Simulation summary

fluorinated α-Al2O3(0001), with 15.3 bridging F per nm², recoil ejection of AlF from the surface, kick along the outward normal to the group AlF as a whole with ligands that it shared with its neighbours, which has 3 Al-O, 2 Al-F and 1 F-Al bonds to the surface and whose Al lies 0.84 Å below the highest atom, 1.37 nm² cell at 0 K, one trajectory after a recoil of 7.416 eV by r2SCAN molecular dynamics (remark: may be off, as the trajectory didn't conserve energy well) => largest slab-atom displacement at the moment the ejected AlF3 comes clear 0.40 Å
m-HfO2, Sn–vacancy complex (Sn_Hf–V_O), 3-fold Hf-coordinated O site, mean distance 2.08 Å, total magnetic moment 0 μB for q = +2 and 1 μB for q = +1, metastable configuration for q = +2 by HISS (remark: one charge is never the lowest (negative U); the host also self-traps holes; such barriers missed their lab check, and real ones can be far lower) => E_b,p (classical, CC diagram, q = +1 before capture) 0.98 eV, Marcus hole-capture barrier, q = +1 0.80 eV
InGaZnO4 (space group R3m) doped with 1.4×10²¹ cm⁻³ H on 2.78% of the O sites, crystal with Ga and Zn in separate layers, periodic array of neutral dopants, site beside 1 Ga and 3 Zn, at the undoped r2SCAN lattice, site symmetry m, no spin-orbit coupling by LAK on r2SCAN geometries (remark: not checked against measurements) => E_F − E_C 1.098 eV
the aqueous cleavage of the Si-N bond of Si(OH)2-NH in the ring Si(OH)2NH(SiH2NH)3 (a cluster model of silicon nitride) by water, 3 further explicit waters, in pure water, associative path by PBE0-D3(BJ)/SMD//B3LYP-D4 (remark: this method missed its lab check; the change with temperature is unreliable; a lower path may exist; ωB97M-V's Si-N barriers are far below those from measured etch rates) => decadic logarithm of the Eyring–Polanyi rate per bond in s⁻¹ at 80 °C in neat water -0.6, decadic logarithm of the Eyring–Polanyi rate per bond in s⁻¹ at 160 °C in neat water -0.2
HCl* on Al/Ir-terminated IrAl(110) by optB88-vdW//rev-vdW-DF2 (remark: the same calculation in rev-vdW-DF2 missed its lab check on binding energies) => adsorption free energy in the harmonic approximation at 200 °C and 10 Pa 0.65 eV, adsorption free energy in the harmonic approximation at 300 °C and 10 Pa 0.84 eV, adsorption free energy in the harmonic approximation at 400 °C and 10 Pa 1.04 eV
amorphous SiO2 with 4.1 OH per nm², reaction [CH2O3S]H* + RuO4 → [CH2O3S]ORuO2(OH)* at a full inhibitor layer of methanesulfonic acid (bound by MeSO3H + OH* → CH3SO3* + H2O; 3.4 per nm²), less one molecule per cell,, 1.45 nm² cell by optB88-vdW//r2SCAN+rVV10 (remark: not checked against measurements; one patch of a glass that a learned potential made; the slab has a lower form) => reaction energy with the products still adsorbed, referenced to the separated reactants -0.67 eV
aqueous oxidation of the Si-Si bond of Si(SiH3)F2-SiH3 (a cluster model of silicon) by H2O2 with H3O⁺, nonconcerted oxidation, 3 additional explicit H₂O, 1 M preformed etchant complex by ωB97M-V/SMD//B3LYP-D4 (remark: this method missed its lab check) => G_rel of the reactant complex (RC) at 25 °C, with the infinitely separated reactants set to zero 23.6 kJ/mol, Gibbs free energy of the intermediate (adduct) relative to the separated reactants at 25 °C 51.6 kJ/mol, TS2 free energy relative to the sum of the isolated reactants (Si-O forms as Si-Si and O-O break with H transfer, T = 25 °C) 83.3 kJ/mol, product-complex free energy at 25 °C, referenced to the free reactants -536.7 kJ/mol
gas-phase reaction GeBr4 → GeBr3 + Br by ωB97M(2)//PBE0-D3(BJ) => DH_298 (bond dissociation enthalpy) 303.5 kJ/mol
wurtzite GaN with 33.3% La on the cation sublattice, film orientation (0001), +3% biaxial strain, Ga32La16N48 simulation cell, one quasi-random structure by r²SCAN (remark: the same calculation in r2SCAN+rVV10 missed its lab check) => in-plane optical dielectric constant (perpendicular to c) 6.94, high-frequency relative permittivity ε_∞ along c 6.73
an In dangling bond (backed by two As and one O) with Si in place of the In near the interface of HfO2 on In-terminated InAs(001), 0.2 Å into the InAs from interface 1, the upper cation-terminated (001) face of InAs against HfO2 by r²SCAN (remark: one site in one model; one charge is only metastable; a nearby site is lower; a lower state of another sort isn't counted; its depth differs with its charge; the same calculation in HSE06 missed its lab check) => +2/+1 trap level above the InAs valence band edge -0.85 eV
wurtzite GaN in P63mc, N on Ga's site, net spin 0 μB at charge 0 and 1 μB at charge -1, in a metastable form at charge 0 by HISS (remark: from an extrapolated curve; such barriers missed their lab check, and real ones can be far lower) => E_b,p (classical, CC diagram, q = -1 before capture) 0.51 eV
fcc Cu(111)/Si (12 atoms/nm²)/fcc Cu(111) interface, bottom layer first, close-packed rows kept parallel, leads in twinned orientation by r²SCAN (remark: this method missed its lab check; an idealized interface; the parted faces rebuild; a lower structure may exist) => interface-stack work of separation, weakest plane 2.28 J m-2